Calculated properties

crystal	case	functional	remark	result
phosphorus substituted for one silicon atom 4.2 Å beneath the silicon-terminated (011) surface of RhSi with the MnP-type structure	axes b < a < c	rev-vdW-DF2	-	P height above the topmost atoms of the clean surface -4.23 Å; off-site displacement of P 0.06 Å; d_min(P–Rh) 2.37 Å; d_min(P–Si) 2.70 Å; Bader charge on P -0.02 e; maximal displacement magnitude among host atoms 0.08 Å
P_Si in NbSi2(10-12) (Si termination, depth 1.9 Å)	-	rev-vdW-DF2	-	P height above the topmost atoms of the clean surface -1.82 Å; off-site displacement of P 0.09 Å; d_min(P–Si) 2.46 Å; d_min(P–Nb) 2.52 Å; Bader charge on P -1.03 e; maximal displacement magnitude among host atoms 0.07 Å
P in place of one Ti atom 5.1 Å below the Si/Ti-terminated Ti5Si3(0001) surface	P relaxes off the site	rev-vdW-DF2	-	P height above the topmost atoms of the clean surface -4.04 Å; off-site displacement of P 1.84 Å; d_min(P–Ti) 2.38 Å; Bader charge on P -1.29 e; maximal displacement magnitude among host atoms 0.30 Å
Sc-terminated ScSi(010) slab with one P atom substituted for Sc in its uppermost atomic plane	axes c < a < b, P relaxes off the site	rev-vdW-DF2	run without spin, though it may be magnetic; metastable, as the impurity lies over 1 eV lower away from the site	P height above the topmost atoms of the clean surface 0.72 Å; off-site displacement of P 1.61 Å; d_min(P–Si) 2.32 Å; d_min(P–Sc) 2.53 Å; Bader charge on P -1.06 e; maximal displacement magnitude among host atoms 0.22 Å
Si-terminated TaSi2(10-12) slab with one P atom substituted for Si in its uppermost atomic plane	-	rev-vdW-DF2	-	P height above the topmost atoms of the clean surface -0.06 Å; off-site displacement of P 0.07 Å; d_min(P–Si) 2.48 Å; d_min(P–Ta) 2.60 Å; Bader charge on P -0.91 e; maximal displacement magnitude among host atoms 0.06 Å
Si-terminated (112) slab of tetragonal MoSi2 with P substituted at one Si site 4.4 Å below the surface	-	rev-vdW-DF2	-	P height above the topmost atoms of the clean surface -4.37 Å; off-site displacement of P 0.03 Å; d_min(P–Mo) 2.53 Å; d_min(P–Si) 2.63 Å; Bader charge on P -0.65 e; maximal displacement magnitude among host atoms 0.09 Å
P in place of one Mo atom in the top plane of the Mo(100) surface	-	rev-vdW-DF2	metastable, as the impurity lies lower away from the site	P height above the topmost atoms of the clean surface -0.27 Å; off-site displacement of P 0.33 Å; d_min(P–Mo) 2.53 Å; Bader charge on P -0.87 e; maximal displacement magnitude among host atoms 0.27 Å
P substituting for one Ti atom at a depth of 0.4 Å in Si/Ti-terminated TiSi(210)	axes b < c < a	rev-vdW-DF2	-	P height above the topmost atoms of the clean surface -0.60 Å; off-site displacement of P 0.76 Å; d_min(P–Si) 2.33 Å; d_min(P–Ti) 2.50 Å; Bader charge on P -1.00 e; maximal displacement magnitude among host atoms 0.20 Å
P in place of one Ir atom 3.8 Å below the Ir(100) surface	-	rev-vdW-DF2	the real surface reconstructs, unlike this one	P height above the topmost atoms of the clean surface -4.09 Å; off-site displacement of P 0.32 Å; d_min(P–Ir) 2.50 Å; Bader charge on P 0.16 e; maximal displacement magnitude among host atoms 0.03 Å
NiSi(111) slab with one P atom substituted at the Ni site 4.0 Å below its Ni/Si-terminated surface	axes b < a < c	rev-vdW-DF2	-	P height above the topmost atoms of the clean surface -4.02 Å; off-site displacement of P 0.38 Å; d_min(P–Si) 2.29 Å; d_min(P–Ni) 2.48 Å; Bader charge on P -1.12 e; maximal displacement magnitude among host atoms 0.37 Å
single P-for-Ta substitution 0.9 Å deep in the N-terminated ε-TaN(10-11) slab	P relaxes off the site	rev-vdW-DF2	metastable, as a structure with a displaced host atom lies lower	P height above the topmost atoms of the clean surface -0.07 Å; off-site displacement of P 1.57 Å; d_min(P–N) 1.81 Å; Bader charge on P -0.01 e; maximal displacement magnitude among host atoms 1.15 Å
P substituting for one Ir atom at a depth of 4.4 Å in Al/Ir-terminated IrAl(110)	-	rev-vdW-DF2	-	P height above the topmost atoms of the clean surface -4.01 Å; off-site displacement of P 0.49 Å; d_min(P–Al) 2.45 Å; d_min(P–Ir) 2.64 Å; Bader charge on P -0.95 e; maximal displacement magnitude among host atoms 0.28 Å
adsorbed P atom on the Rh(110) surface	1.6 P atoms/nm², most stable site	rev-vdW-DF2	-	P height above the topmost atoms of the clean surface 0.95 Å; d_min(P–Rh) 2.28 Å; Bader charge on P -0.01 e
one phosphorus atom incorporated on the molybdenum sublattice of Mo3Si at 2.4 Å below the silicon-terminated (110) face	-	rev-vdW-DF2	-	P height above the topmost atoms of the clean surface -2.73 Å; off-site displacement of P 0.46 Å; d_min(P–Mo) 2.35 Å; d_min(P–Si) 2.39 Å; Bader charge on P -0.83 e; maximal displacement magnitude among host atoms 0.38 Å
stepped Ru(10-15) with one top-plane Ru atom replaced by P	-	rev-vdW-DF2	-	P height above the topmost atoms of the clean surface -0.18 Å; off-site displacement of P 0.19 Å; d_min(P–Ru) 2.39 Å; Bader charge on P -0.33 e; maximal displacement magnitude among host atoms 0.07 Å
Al-terminated Al3Ta(110) slab with one P atom substituted for Al in its uppermost atomic plane	-	rev-vdW-DF2	-	P height above the topmost atoms of the clean surface -0.14 Å; off-site displacement of P 0.14 Å; d_min(P–Al) 2.51 Å; d_min(P–Ta) 2.76 Å; Bader charge on P -1.62 e; maximal displacement magnitude among host atoms 0.05 Å
P in place of one Al atom in the top plane of the Al/Co-terminated CoAl(110) surface	-	rev-vdW-DF2	-	P height above the topmost atoms of the clean surface -0.18 Å; off-site displacement of P 0.18 Å; d_min(P–Co) 2.32 Å; Bader charge on P -0.51 e; maximal displacement magnitude among host atoms 0.14 Å
Si-terminated CoSi2(111) slab with one P atom substituted for Si in its uppermost atomic plane	-	rev-vdW-DF2	-	P height above the topmost atoms of the clean surface -0.01 Å; off-site displacement of P 0.01 Å; d_min(P–Co) 2.24 Å; d_min(P–Si) 2.64 Å; Bader charge on P -0.28 e; maximal displacement magnitude among host atoms 0.05 Å
P in place of one Si atom in the top plane of the Si-terminated C49-TiSi2(021) surface	axes a < c < b	rev-vdW-DF2	the real surface would probably be partly covered by its own adatoms	P height above the topmost atoms of the clean surface -0.11 Å; off-site displacement of P 0.11 Å; d_min(P–Si) 2.27 Å; d_min(P–Ti) 2.59 Å; Bader charge on P -1.18 e; maximal displacement magnitude among host atoms 0.05 Å
P in place of one Pt atom 1.0 Å below the Si-terminated PtSi(011) surface	axes b < a < c, P relaxes off the site	rev-vdW-DF2	-	P height above the topmost atoms of the clean surface 0.60 Å; off-site displacement of P 1.85 Å; d_min(P–Si) 2.30 Å; d_min(P–Pt) 2.45 Å; Bader charge on P -0.65 e; maximal displacement magnitude among host atoms 1.18 Å
one phosphorus atom incorporated on the titanium sublattice of Al3Ti at 1.3 Å below the aluminum-terminated (110) face	P relaxes off the site	rev-vdW-DF2	-	P height above the topmost atoms of the clean surface 0.36 Å; off-site displacement of P 1.74 Å; d_min(P–Al) 2.37 Å; Bader charge on P -1.78 e; maximal displacement magnitude among host atoms 0.43 Å
subsurface P interstitial in W(110)	1.8 P atoms/nm², most stable site 2.15 to 4.3 Å deep	rev-vdW-DF2	-	P height above the topmost atoms of the clean surface -4.31 Å; d_min(P–W) 2.12 Å; Bader charge on P -0.94 e
single P impurity on a subsurface Ni site 1.7 Å deep in ferromagnetic Ni(100)	-	rev-vdW-DF2	-	P height above the topmost atoms of the clean surface -1.91 Å; off-site displacement of P 0.22 Å; d_min(P–Ni) 2.24 Å; Bader charge on P -0.12 e; change in the slab's magnetic moment -3.1 μB; maximal displacement magnitude among host atoms 0.44 Å
atomic P on the ferromagnetic Co(0001) surface	2.1 P atoms/nm², most stable site	rev-vdW-DF2	-	P height above the topmost atoms of the clean surface 1.59 Å; d_min(P–Co) 2.17 Å; Bader charge on P -0.14 e; change in the slab's magnetic moment -1.4 μB